First-principles data

The etch step (*O)3SiF + COF2(g) → (*O)2SiF2 + *OCOF (COF2 breaking the Si-O back bond) on α-cristobalite SiO2(101) with a surface fluorine density of 4.9 nm⁻² (periodic slab with a lateral area of 1.63 nm²) was studied in r2SCAN+rVV10 (remark: charges from the smooth valence density), where its Bader charge of the reacting Si atom at the transition state equals 3.27 e, its Bader charge of the reacting O atom at the transition state equals -1.41 e, its Bader charge of the reacting C atom at the transition state equals 2.25 e and its Bader charge of the reacting F atom at the transition state equals -0.67 e.